{"formula": "O vacancy with 2 N in place of 2 O beside it near the interface of amorphous Al2O3 on ZnO(11-20)", "case": "in the amorphous Al2O3, 0.5 Å away from interface 1", "xc": "TASK", "remark": "one site in one model; one charge is only metastable; a nearby site is lower; a lower state of another sort isn't counted; the same calculation in HSE06 missed its lab check", "transition level above valence band of ZnO (+2/+1) [eV]": -1.10}